[r²SCAN] NdAsS (Pnma): real part of the dielectric function at 633 nm = 11, dielectric loss factor ε″ at 633 nm wavelength = 13
[r²SCAN] Zr3Pd4Ga4 (Immm): real part of the dielectric function at 633 nm = -2.6, dielectric loss factor ε″ at 633 nm wavelength = 20
[r²SCAN] Ta6Mo5Au (Immm): real part of the dielectric function at 633 nm = -0.74, dielectric loss factor ε″ at 633 nm wavelength = 31
[r2SCAN+rVV10] Sr2IrGa (R3m): real part of the dielectric function at 633 nm = 0.20, dielectric loss factor ε″ at 633 nm wavelength = 10
[r²SCAN] ZnSc5S8 (F-43m): real part of the dielectric function at 633 nm = 5.8, dielectric loss factor ε″ at 633 nm wavelength = 0.87
[r²SCAN] MgPd4Sb (C2/m): real part of the dielectric function at 633 nm = -6.1, dielectric loss factor ε″ at 633 nm wavelength = 12
[r2SCAN+rVV10] Ba2Hg (I4/mmm): real part of the dielectric function at 633 nm = -6.8, dielectric loss factor ε″ at 633 nm wavelength = 9.2
[r²SCAN] MgPd4P2 (Cmmm): real part of the dielectric function at 633 nm = -5.3, dielectric loss factor ε″ at 633 nm wavelength = 14
[r²SCAN] CaIrZnGe (R3m): real part of the dielectric function at 633 nm = -6.4, dielectric loss factor ε″ at 633 nm wavelength = 10
[r²SCAN] BaMgAuZn2 (Imm2): real part of the dielectric function at 633 nm = -13, dielectric loss factor ε″ at 633 nm wavelength = 9.6
[r²SCAN] L10 MnPd (P4/mmm): real part of the dielectric function at 633 nm = 14, dielectric loss factor ε″ at 633 nm wavelength = 41
[r²SCAN] LaY2In (P4/mmm): real part of the dielectric function at 633 nm = 0.13, dielectric loss factor ε″ at 633 nm wavelength = 19
[r²SCAN] WRhIr (P2_1/m): real part of the dielectric function at 633 nm = 13, dielectric loss factor ε″ at 633 nm wavelength = 34
[r²SCAN] Ca3Ni4P4 (Immm): real part of the dielectric function at 633 nm = 0.93, dielectric loss factor ε″ at 633 nm wavelength = 11
[r²SCAN] Rh4Ir5 (Immm): real part of the dielectric function at 633 nm = -30, dielectric loss factor ε″ at 633 nm wavelength = 38
[r²SCAN] ScIrPdZn (F-43m): real part of the dielectric function at 633 nm = -7.6, dielectric loss factor ε″ at 633 nm wavelength = 15
[r²SCAN] Ta3CAs (Cmcm): real part of the dielectric function at 633 nm = -1.2, dielectric loss factor ε″ at 633 nm wavelength = 16
[r²SCAN] IrBe2 (Cmcm): real part of the dielectric function at 633 nm = 4.2, dielectric loss factor ε″ at 633 nm wavelength = 15
[r²SCAN] Y3Co3Si7 (Amm2): real part of the dielectric function at 633 nm = -0.37, dielectric loss factor ε″ at 633 nm wavelength = 20
[r²SCAN] Y2CuAl (P4/mmm): real part of the dielectric function at 633 nm = 0.32, dielectric loss factor ε″ at 633 nm wavelength = 21
[r²SCAN] NbNi3Al2 (P4/mmm): real part of the dielectric function at 633 nm = 0.43, dielectric loss factor ε″ at 633 nm wavelength = 9.7
[r2SCAN+rVV10] ZrCl (P-3m1): real part of the dielectric function at 633 nm = 8.0, dielectric loss factor ε″ at 633 nm wavelength = 14
[r²SCAN] Sc4Mg5Zr (P4/mmm): real part of the dielectric function at 633 nm = -2.8, dielectric loss factor ε″ at 633 nm wavelength = 21
[r²SCAN] BaMg2InSi (I4mm): real part of the dielectric function at 633 nm = 2.0, dielectric loss factor ε″ at 633 nm wavelength = 20